{"compound": "Mg14NiO16Sr", "space_group": "Pmmm", "method": "r²SCAN+U", "mean Bader charge (Sr) [e]": 1.46, "mean Bader charge (Mg) [e]": 1.74, "mean Bader charge (Ni) [e]": 1.24, "mean Bader charge (O) [e]": -1.70}
{"compound": "AgCuO4Sb", "space_group": "Imma", "method": "r²SCAN+U", "mean Bader charge (Ag) [e]": 0.68, "mean Bader charge (Cu) [e]": 1.19, "mean Bader charge (Sb) [e]": 2.98, "mean Bader charge (O) [e]": -1.21}
{"compound": "La4MgPd15", "space_group": "P4/mmm", "method": "DFT (r2SCAN)", "mean Bader charge (La) [e]": 1.47, "mean Bader charge (Mg) [e]": 1.61, "mean Bader charge (Pd) [e]": -0.50}
{"compound": "Ba3F8", "space_group": "Cm", "method": "DFT (r2SCAN)", "mean Bader charge (Ba) [e]": 1.73, "mean Bader charge (F) [e]": -0.65}
{"compound": "FeCoPt6", "space_group": "P4/mmm", "method": "DFT (r2SCAN)", "mean Bader charge (Fe) [e]": 1.05, "mean Bader charge (Co) [e]": 0.78, "mean Bader charge (Pt) [e]": -0.30}
{"compound": "NbMnGe", "space_group": "P-62m", "method": "DFT (r2SCAN)", "mean Bader charge (Nb) [e]": 0.92, "mean Bader charge (Mn) [e]": 0.31, "mean Bader charge (Ge) [e]": -1.23}
{"compound": "Cl6CoMg2", "space_group": "P-31m", "method": "r²SCAN+U+rVV10", "mean Bader charge (Mg) [e]": 1.74, "mean Bader charge (Co) [e]": 1.27, "mean Bader charge (Cl) [e]": -0.79}
{"compound": "AlGa2NiPt2Zr3", "space_group": "Amm2", "method": "DFT (r2SCAN)", "mean Bader charge (Zr) [e]": 1.72, "mean Bader charge (Ni) [e]": -1.65, "mean Bader charge (Pt) [e]": -2.31, "mean Bader charge (Ga) [e]": -0.16, "mean Bader charge (Al) [e]": 1.43}
{"compound": "Mn2NNiPt", "space_group": "P4/mmm", "method": "DFT (r2SCAN)", "mean Bader charge (Mn) [e]": 1.13, "mean Bader charge (Ni) [e]": 0.43, "mean Bader charge (Pt) [e]": -1.21, "mean Bader charge (N) [e]": -1.48}
{"compound": "rhombohedral lanthanum aluminum oxide", "space_group": "R-3c", "method": "DFT (r2SCAN)", "mean Bader charge (La) [e]": 2.15, "mean Bader charge (Al) [e]": 2.59, "mean Bader charge (O) [e]": -1.58}
{"compound": "GePd2Sn", "space_group": "Pmn21", "method": "DFT (r2SCAN)", "mean Bader charge (Pd) [e]": -0.47, "mean Bader charge (Sn) [e]": 0.61, "mean Bader charge (Ge) [e]": 0.33}
{"compound": "Mo3Cr3Si2", "space_group": "R32", "method": "DFT (r2SCAN)", "mean Bader charge (Mo) [e]": 0.03, "mean Bader charge (Cr) [e]": 0.45, "mean Bader charge (Si) [e]": -0.73}
{"compound": "MoCrGaC", "space_group": "P63mc", "method": "DFT (r2SCAN)", "mean Bader charge (Mo) [e]": 0.83, "mean Bader charge (Cr) [e]": 1.05, "mean Bader charge (Ga) [e]": -0.34, "mean Bader charge (C) [e]": -1.53}
{"compound": "C24H24MnN6O8S2", "space_group": "P-1", "method": "r²SCAN+rVV10", "mean Bader charge (N) [e]": -0.76, "mean Bader charge (H) [e]": 0.24, "mean Bader charge (Mn) [e]": 1.58, "mean Bader charge (C) [e]": 0.06, "mean Bader charge (O) [e]": -1.38, "mean Bader charge (S) [e]": 3.36}
{"compound": "Ni8RuPt2", "space_group": "P-1", "method": "DFT (r2SCAN)", "mean Bader charge (Ni) [e]": 0.16, "mean Bader charge (Ru) [e]": 0.04, "mean Bader charge (Pt) [e]": -0.67}
{"compound": "RhScSn4", "space_group": "I4/mcm", "method": "DFT (r2SCAN)", "mean Bader charge (Sc) [e]": 1.45, "mean Bader charge (Rh) [e]": -0.88, "mean Bader charge (Sn) [e]": -0.14}
{"compound": "Mg10Zn3In3", "space_group": "P-62m", "method": "DFT (r2SCAN)", "mean Bader charge (Mg) [e]": 1.40, "mean Bader charge (Zn) [e]": -2.07, "mean Bader charge (In) [e]": -2.54}
{"compound": "MnO8P2Ti", "space_group": "R3", "method": "r²SCAN+U", "mean Bader charge (Mn) [e]": 1.64, "mean Bader charge (Ti) [e]": 2.49, "mean Bader charge (P) [e]": 3.90, "mean Bader charge (O) [e]": -1.49}
{"compound": "Fe3Ir2", "space_group": "C2/m", "method": "DFT (r2SCAN)", "mean Bader charge (Fe) [e]": 0.57, "mean Bader charge (Ir) [e]": -0.86}
{"compound": "In5La2Rh3", "space_group": "Cmc21", "method": "DFT (r2SCAN)", "mean Bader charge (La) [e]": 1.42, "mean Bader charge (Rh) [e]": -1.15, "mean Bader charge (In) [e]": 0.12}
{"compound": "B2Ni7Sc3", "space_group": "P63/mmc", "method": "DFT (r2SCAN)", "mean Bader charge (Sc) [e]": 1.55, "mean Bader charge (Ni) [e]": -0.57, "mean Bader charge (B) [e]": -0.31}
{"compound": "EuIrIn4", "space_group": "Pmma", "method": "DFT (r2SCAN)", "mean Bader charge (Eu) [e]": 1.27, "mean Bader charge (Ir) [e]": -1.43, "mean Bader charge (In) [e]": 0.04}
{"compound": "NiCuSi", "space_group": "P21/m", "method": "DFT (r2SCAN)", "mean Bader charge (Ni) [e]": -0.32, "mean Bader charge (Cu) [e]": 0.00, "mean Bader charge (Si) [e]": 0.32}
{"compound": "C3Ga3Sc2Ti4", "space_group": "C2/c", "method": "DFT (r2SCAN)", "mean Bader charge (Sc) [e]": 1.63, "mean Bader charge (Ti) [e]": 1.51, "mean Bader charge (Ga) [e]": -1.04, "mean Bader charge (C) [e]": -2.07}
{"compound": "Al3AuY4", "space_group": "P4/mmm", "method": "DFT (r2SCAN)", "mean Bader charge (Y) [e]": 1.46, "mean Bader charge (Au) [e]": -1.82, "mean Bader charge (Al) [e]": -1.34}
{"compound": "AgS4SbSc", "space_group": "Imma", "method": "DFT (r2SCAN)", "mean Bader charge (Ag) [e]": 0.49, "mean Bader charge (Sc) [e]": 1.87, "mean Bader charge (Sb) [e]": 1.48, "mean Bader charge (S) [e]": -0.96}
{"compound": "CaAgGa", "space_group": "C2/m", "method": "DFT (r2SCAN)", "mean Bader charge (Ca) [e]": 1.39, "mean Bader charge (Ag) [e]": -0.83, "mean Bader charge (Ga) [e]": -0.56}
{"compound": "GePuRbS4", "space_group": "P-1", "method": "r²SCAN+rVV10", "mean Bader charge (Rb) [e]": 0.84, "mean Bader charge (Pu) [e]": 1.87, "mean Bader charge (Ge) [e]": 1.40, "mean Bader charge (S) [e]": -1.03}
{"compound": "N5Sc6", "space_group": "C2/m", "method": "DFT (r2SCAN)", "mean Bader charge (Sc) [e]": 1.73, "mean Bader charge (N) [e]": -1.94}
{"compound": "AgAu3GaIn", "space_group": "P21/m", "method": "DFT (r2SCAN)", "mean Bader charge (Ag) [e]": -0.01, "mean Bader charge (Au) [e]": -0.46, "mean Bader charge (In) [e]": 0.77, "mean Bader charge (Ga) [e]": 0.64}
{"compound": "CrPd14Sn", "space_group": "P4/mmm", "method": "DFT (r2SCAN)", "mean Bader charge (Cr) [e]": 1.04, "mean Bader charge (Pd) [e]": -0.14, "mean Bader charge (Sn) [e]": 0.95}
{"compound": "FeLaSi", "space_group": "Pnma", "method": "DFT (r2SCAN)", "mean Bader charge (La) [e]": 1.20, "mean Bader charge (Fe) [e]": -0.14, "mean Bader charge (Si) [e]": -1.06}